Computed values

The (1 1 0) surface of Hg3I2Te2 in #199 was studied in r²SCAN+rVV10, where its surface energy equals 0.27 J m⁻².

Within r²SCAN, Sc2PdB3C3Bi in P3 is found to have a mass per unit volume of 5.72 g/cm^3, a signed distance to the hull of all other phases (positive above) of 123 meV per atom and a cohesive energy of 6.04 eV per atom.

The (1 0 1) surface of Hf2O16Ta2ZnZr3 in #1 was studied in r²SCAN, where its surface energy equals 1.43 J m⁻².

Within r²SCAN, Hf2O7Tb2 pyrochlore is found to have a shear modulus of 105 GPa and an E of 264 GPa.

Within r²SCAN, C14 MgCo2 in P63/mmc is found to have a bulk modulus K of 124 GPa.

Within r²SCAN, NiMn5N5 in P4/nmm is found to have a bulk modulus K of 190 GPa.

Pt2S6Sn in #164 was studied in TASK, where its calculated E_g,dir^TASK − E_g,fund^TASK equals 0.56 eV.

C4Ti4V in #12 was studied in r²SCAN, where its bulk modulus K equals 216 GPa.